Task: estimate the HSE06 with spin-orbit coupling where it matters, at 300 K result for tetragonal strontium metatantalate (No. 123) (carriers: electrons).
Answer: n-type DOS effective mass md* at the HSE06 level 0.76 mₑ

Q: What does HSE06 with spin-orbit coupling where it matters, at 300 K give for GaGeSe (R-3m)?
A: The n-type DOS effective mass md* at the HSE06 level is 0.12 mₑ.

Q: What does HSE06 with spin-orbit coupling where it matters, at 300 K give for cubic C₃Sc₄ (No. 220)?
A: The n-type DOS effective mass md* at the HSE06 level is 0.94 mₑ.

Task: estimate the HSE06 with spin-orbit coupling where it matters, at 300 K result for stannite-type copper cadmium tin sulfide.
Answer: n-type DOS effective mass md* at the HSE06 level 0.16 mₑ

Q: What does HSE06 with spin-orbit coupling where it matters, at 300 K give for rhombohedral CuLuSeTe₃Zn₂ (No. 160) (carriers: electrons)?
A: The n-type DOS effective mass md* at the HSE06 level is 1.99 mₑ.

Task: estimate the HSE06 with spin-orbit coupling where it matters, at 300 K result for monoclinic ordered Ge₀.₅Si₀.₅As (No. 6) (carriers: electrons).
Answer: n-type DOS effective mass md* at the HSE06 level 1.35 mₑ

Q: What does HSE06 with spin-orbit coupling where it matters, at 300 K give for orthorhombic O₃PdZn₂ (No. 71) (carriers: electrons)?
A: The n-type DOS effective mass md* at the HSE06 level is 0.84 mₑ.

Task: estimate the HSE06 with spin-orbit coupling where it matters, at 300 K result for monoclinic CdMgTe₄Zn₂ (No. 6) (carriers: both).
Answer: n-type DOS effective mass md* at the HSE06 level 0.14 mₑ and valence-band DOS effective mass md* from HSE06 0.48 mₑ

Q: What does HSE06 with spin-orbit coupling where it matters, at 300 K give for chalcopyrite ZnSiP2 (I-42d)?
A: The n-type DOS effective mass md* at the HSE06 level is 0.43 mₑ.

Q: What does HSE06 with spin-orbit coupling where it matters, at 300 K give for KTaO3 (Pm-3m) (carriers: electrons)?
A: The n-type DOS effective mass md* at the HSE06 level is 0.78 mₑ.

Task: estimate the HSE06 with spin-orbit coupling where it matters, at 300 K result for tetragonal AlMnSi (No. 107).
Answer: n-type DOS effective mass md* at the HSE06 level 2.02 mₑ

Q: What does HSE06 with spin-orbit coupling where it matters, at 300 K give for monoclinic SSiTe (No. 14)?
A: The n-type DOS effective mass md* at the HSE06 level is 1.90 mₑ.